First-principles data

GaN, platinum interstitial, charge +1, spin 1/2, about C1 symmetry, nucleus: Ga with 4 N at 1.89 to 2.10 Å and 1 Pt at 2.45 Å, 2.45 Å from the atom with the most spin by DFT-HSE06 (remark: the isotropic part lacks core polarization) -> principal ⁶⁹Ga hyperfine value (smallest in size) -93.1 MHz, principal ⁶⁹Ga hyperfine value (middle in size) -99.8 MHz, principal ⁶⁹Ga hyperfine value (largest in size) -105 MHz